Computed values

AM05 run on Cu1 In3 Sc3 Si2 (P-62m, no. 189) finished: volume per atom = 19 Å³ per atom
PET-OMAD-S (machine-learned potential) run on Sc3InAl2N6 (P3m1) finished: elastic tensor component C44 = 123.3 GPa, Poisson's ratio (Voigt–Reuss–Hill average) = 0.231, isotropic aggregate VP = 8.829 km s⁻¹, transverse sound velocity vt of the polycrystalline aggregate = 5.225 km s⁻¹, elastic Debye temperature θD = 788.7 K
r2SCAN run on B1 Ga3 P4 (R3m, no. 160), -1% [0001] uniaxial strain finished: average lateral strain = 0.196 %
HISS run on AlB5P5As (Pm), -1% uniaxial strain along [010] finished: strain energy Es = 1.373 meV/atom, σ_uniaxial (tensile > 0) = -3.383 GPa
RPA@PBEsol run on Ga1 Ni2 Pt1 (I-4m2, no. 119) (remark: doubtful: it includes the strain energy of another functional's geometry) finished: formation energy per atom = -0.4 eV per atom
MS0 run on half-Heusler TiIrAs (F-43m) finished: average electron effective mass = 0.20 m0
r2SCANh run on ordered Mg₀.₇₅Zn₀.₂₅Te (P-43m, no. 215) finished: calculated energy gap = 2.9 eV
LDA run on Cd3 Te7 Zn4 (R3m, no. 160) finished: volume per atom = 30 Å³ per atom
PET-OMat-S+D3(BJ) (machine-learned potential) run on 2H-WSe₂ (P6₃/mmc, no. 194), (0001) biaxial strain, ε = +0.75% finished: strain energy Es = 1.537 meV/atom, direction-averaged in-plane stress σip (positive for tension) = 1.619 GPa
PBEsol run on Cd2 Hg2 Se5 Zn1 (R3m, no. 160) finished: softest optical mode frequency at q = 0 (negative if unstable) = 19.41 1/cm
HISS run on In3 Rh2 (P-3m1, no. 164) finished: B0 = 137 GPa
HSE06 run on Co1 Lu2 Ni3 (R-3m, no. 166) finished: mean density of states in a window of roughly ±0.2 eV centred on EF = 0.351 states/eV per atom, electron spin polarization in an energy window around EF = -6.64 %, Hill shear modulus = 24.03 GPa, polycrystalline Young's modulus (Hill) = 66.44 GPa, elastic tensor component C11 = 115.1 GPa, elastic tensor component C12 = 57.92 GPa